Task: estimate the PET-OMat-S (machine-learned potential) result for SnTaS4 [#10] (remark: doubtful: it includes the strain energy of another functional's geometry).
Answer: formation energy per atom -0.7 eV/atom

Task: estimate the GGA-PBEsol result for a slab cut parallel to the (001) plane of CoAl (cobalt aluminide) (thickness: approx. 12 Å, indexing: ordered cell, substitution: Si for outermost Al).
Answer: density of states within about 0.2 eV of the Fermi energy 0.824 states/eV per atom, spin polarization around the Fermi energy -21.45 % and largest local magnetic moment (spin contribution) 0.458 μ_B

Task: estimate the PET-OMat-S+D3(BJ) (machine-learned potential) result for Mo3SSe4Te [#8].
Answer: compression modulus 53 GPa

Task: estimate the AM05 result for a (10-10) slab of HfN (hafnium nitride) [#194] (10.9 Å slab) (remark: doubtful: it includes the strain energy of another functional's geometry).
Answer: surface energy σ 2.5 J m⁻²

Task: estimate the SevenNet-l3i5 (machine-learned potential) result for I_{Te} (4-fold site) in AlNaTe2 [#38] (substitution level 1/18) (remark: doubtful: it includes the strain energy of another functional's geometry).
Answer: energy of substitution 0.0 eV

Q: What does GGA-PBE give for Al3GaMg2O8 [#166] (remark: doubtful: it includes the strain energy of another functional's geometry)?
A: The formation energy per atom is -2.7 eV/atom.

Q: What does GGA-PBE give for Se_{Mo}⁰ in MoWSeTe3 [#156] (24-atom host supercell, chemical potentials taken from the elemental phases) (remark: doubtful: it includes the strain energy of another functional's geometry)?
A: The defect formation energy is 4.1 eV.

Task: estimate the GGA-PBEsol result for Ti4TaC5 [#166].
Answer: density of states within about 0.4 eV of the Fermi energy 0.215 states/eV per atom